First-principles data

clean Mo(100) surface after uptake of 20.2 H atoms/nm², removal of one surface atom as Mo(g), surface area of 0.79 nm² per cell by rev-vdW-DF2//r2SCAN+rVV10 (remark: not checked against measurements; an upper bound; r2SCAN+rVV10's magnetism here may be an artefact) => lowest-energy removal cost among the sites examined, any ligands taken off the surface 7.68 eV
HF/β-Si3N4(0001) (reconstructed, initially bare, HF coverage 6.0 nm⁻²), removal of one surface atom as SiF4(g), surface area of 1.50 nm² per cell by RPBE//r2SCAN+rVV10 (remark: not checked against measurements; a rebuilt layer, which a real surface needn't reach; an upper bound) => lowest-energy removal cost among the sites examined, any ligands taken off the surface 6.67 eV
initially bare Si0.5Ge0.5(100), with buckled dimers (p(2×2)), after adsorbing 9.8 O per nm², removal of one surface atom as SiO(g), 1.23 nm² cell by r2SCAN+rVV10 (remark: not checked against measurements; a rebuilt layer, which a real surface needn't reach; an upper bound; one random arrangement of the alloy) => lowest-energy removal cost among the sites examined, any ligands taken off the surface 4.64 eV
diamond(111), with one H on each top C atom, after adsorbing 2.3 O per nm², removal of one surface atom as CO(g), 0.88 nm² cell by rev-vdW-DF2//r2SCAN+rVV10 (remark: not checked against measurements; an upper bound) => lowest-energy removal cost among the sites examined, any ligands taken off the surface 4.98 eV
hydroxylated MgO(111), with 13.1 bridging OH per nm², after adsorbing 1.1 HCl per nm², removal of one surface atom as H2O(g), 0.92 nm² cell by rev-vdW-DF2//r2SCAN+rVV10 (remark: not checked against measurements; an upper bound) => lowest-energy removal cost among the sites examined, any ligands taken off the surface 0.68 eV
clean Rh(111) surface after uptake of 5.4 F atoms/nm², removal of one surface atom as RhF3(g), surface area of 0.75 nm² per cell by r2SCAN+rVV10 (remark: not checked against measurements; an upper bound; its electronic state is in doubt; r2SCAN+rVV10's magnetism here may be an artefact) => lowest-energy removal cost among the sites examined, any ligands taken off the surface 5.86 eV
AlN(0001), with OH on three in four of the top Al atoms and H2O on the rest, after adsorbing 1.0 HCl per nm², removal of one surface atom as NH3(g), 1.00 nm² cell by r2SCAN+rVV10 (remark: not checked against measurements; a rebuilt layer, which a real surface needn't reach; an upper bound; the polar slab has an unscreened field; the starting surface has a lower form) => lowest-energy removal cost among the sites examined, any ligands taken off the surface 1.08 eV
initially bare Ir(100), after adsorbing 10.2 F per nm², removal of one surface atom as IrF6(g), 1.18 nm² cell by RPBE//r2SCAN+rVV10 (remark: not checked against measurements; an upper bound) => lowest-energy removal cost among the sites examined, any ligands taken off the surface 2.93 eV
clean Pd(111) surface after uptake of 7.6 O atoms/nm², removal of one surface atom as Pd(g), surface area of 0.79 nm² per cell by RPBE//r2SCAN+rVV10 (remark: not checked against measurements; a rebuilt layer, which a real surface needn't reach; an upper bound; its electronic state is in doubt; r2SCAN+rVV10's magnetism here may be an artefact) => lowest-energy removal cost among the sites examined, any ligands taken off the surface 3.25 eV
Br-substituted m-WO3(001), initially bare, with 3.7 O per nm² removed and 2 Br added for each, removal of one surface atom as WO2Br2(g), surface area of 1.08 nm² per cell by r2SCAN+rVV10 (remark: not checked against measurements; an upper bound) => lowest-energy removal cost among the sites examined, any ligands taken off the surface 4.07 eV
(0001) surface of hexagonal La2O3, initially bare, after adsorbing 3.3 HF per square nanometre, removal of one surface atom as H2O(g), surface area of 1.20 nm² per cell by RPBE//r2SCAN+rVV10 (remark: not checked against measurements; a rebuilt layer, which a real surface needn't reach; an upper bound) => lowest-energy removal cost among the sites examined, any ligands taken off the surface 1.85 eV
TiN (100) surface, bare before adsorption, with 1.4 × 10¹⁴ S atoms/cm² adsorbed, removal of one surface atom as TiS(g), surface area of 0.71 nm² per cell by RPBE//r2SCAN+rVV10 (remark: not checked against measurements; a rebuilt layer, which a real surface needn't reach; an upper bound) => lowest-energy removal cost among the sites examined, any ligands taken off the surface 6.37 eV
GaAs (110) surface, bare before adsorption, with 8.9 × 10¹⁴ O atoms/cm² adsorbed, removal of one surface atom as Ga(g), surface area of 1.35 nm² per cell by RPBE//r2SCAN+rVV10 (remark: not checked against measurements; a rebuilt layer, which a real surface needn't reach; an upper bound) => lowest-energy removal cost among the sites examined, any ligands taken off the surface 4.20 eV
(000-1) face of 4H-SiC with one H on each top C atom, after adsorbing 24.4 O atoms per nm², removal of one surface atom as Si(g), surface area of 0.98 nm² per cell by RPBE//r2SCAN+rVV10 (remark: not checked against measurements; a rebuilt layer, which a real surface needn't reach; an upper bound; on the hexagonally stacked one of this polytype's two terraces) => lowest-energy removal cost among the sites examined, any ligands taken off the surface 10.91 eV
pristine CoSi2(111) slab with Si-Co-Si trilayer termination after Cl adsorption at 12.8 per nm², removal of one surface atom as Co(g), surface area of 1.10 nm² per cell by rev-vdW-DF2//r2SCAN+rVV10 (remark: not checked against measurements; a rebuilt layer, which a real surface needn't reach; an upper bound) => lowest-energy removal cost among the sites examined, any ligands taken off the surface 6.46 eV
hydroxylated α-Al2O3(1-102), with 4.1 terminal OH and 4.1 bridging OH per nm², after replacing 5.8 OH per nm² by F, removal of one surface atom as AlF3(g), 1.22 nm² cell by RPBE//r2SCAN+rVV10 (remark: not checked against measurements; a rebuilt layer, which a real surface needn't reach; an upper bound; the starting surface has a lower form) => lowest-energy removal cost among the sites examined, any ligands taken off the surface 3.72 eV
rearranged bare C54-TiSi2(001) carrying 15.3 adsorbed O per nm², removal of one surface atom as TiO2(g), surface area of 1.57 nm² per cell by RPBE//r2SCAN+rVV10 (remark: not checked against measurements; a rebuilt layer, which a real surface needn't reach; an upper bound) => lowest-energy removal cost among the sites examined, any ligands taken off the surface 6.23 eV
initially bare Ru(10-10), after adsorbing 2.2 S per nm², removal of one surface atom as Ru(g), 0.92 nm² cell by RPBE//r2SCAN+rVV10 (remark: not checked against measurements; an upper bound; r2SCAN+rVV10's magnetism here may be an artefact) => lowest-energy removal cost among the sites examined, any ligands taken off the surface 6.74 eV
amorphous Si2N2O with 1.7 NH2, 3.4 OH and 3.4 NH per nm², after adsorbing 5.1 HF per nm², removal of one surface atom as H2O(g), surface area of 1.18 nm² per cell by r2SCAN+rVV10 (remark: not checked against measurements; a rebuilt layer, which a real surface needn't reach; an upper bound; one patch of a glass that a learned potential made; the starting surface has a lower form) => lowest-energy removal cost among the sites examined, any ligands taken off the surface 1.19 eV
initially bare Cu2O(111), after adsorbing 9.7 HCl per nm², removal of one surface atom as CuCl(g), 1.24 nm² cell by HSE06//r2SCAN+rVV10 (remark: not checked against measurements; a rebuilt layer, which a real surface needn't reach; an upper bound) => lowest-energy removal cost among the sites examined, any ligands taken off the surface 2.08 eV
NbN (100) surface, bare before adsorption, with 5.2 × 10¹⁴ H atoms/cm² adsorbed, removal of one surface atom as NbH(g), surface area of 0.78 nm² per cell by r2SCAN+rVV10 (remark: not checked against measurements; a rebuilt layer, which a real surface needn't reach; an upper bound) => lowest-energy removal cost among the sites examined, any ligands taken off the surface 7.93 eV
F-substituted SrO-terminated tetragonal SrTiO3(001), initially bare, with 9.9 O per nm² each swapped for 2 F, removal of one surface atom as SrF2(g), surface area of 1.21 nm² per cell by RPBE//r2SCAN+rVV10 (remark: not checked against measurements; a rebuilt layer, which a real surface needn't reach; an upper bound) => lowest-energy removal cost among the sites examined, any ligands taken off the surface 4.83 eV
reconstructed α-cristobalite SiO2(101) with NH2, after adsorbing 3.7 HCl per nm², removal of one surface atom as H2O(g), surface area of 1.63 nm² per cell by HSE06//r2SCAN+rVV10 (remark: not checked against measurements; an upper bound; the surface is metastable, as it has a lower form) => lowest-energy removal cost among the sites examined, any ligands taken off the surface 5.09 eV
I-covered Si(111) at 3.9 I atoms/nm², starting from the clean (2×2) reconstruction with adatoms and rest atoms, removal of one surface atom as SiI(g), surface area of 1.53 nm² per cell by HSE06//r2SCAN+rVV10 (remark: not checked against measurements; a rebuilt layer, which a real surface needn't reach; an upper bound) => lowest-energy removal cost among the sites examined, any ligands taken off the surface 4.51 eV